Calculated properties

[rVV10] orthorhombic Sb2Se3 [Pnma], -3% biaxial strain in the (010) plane, other dimensions held: lowest optical phonon at the zone centre (negative if imaginary) = 18.80 cm⁻¹